r2SCAN gives CdZnSn2Sb4 (I-4) (at 4.5 GPa) a lattice parameter a of 6.255 angstrom, a lattice parameter c of 12.51 angstrom, a crystal density of 6.120 g cm⁻³ and an average nearest-neighbor distance of 2.644 angstrom.